Computed values

RuNiGe<sub>2</sub> in Pmc2<sub>1</sub>, No. 26; MACE-MPA-0 (machine-learned potential) (remark: without LO-TO splitting); highest-frequency Γ mode without LO–TO splitting: 246 cm-1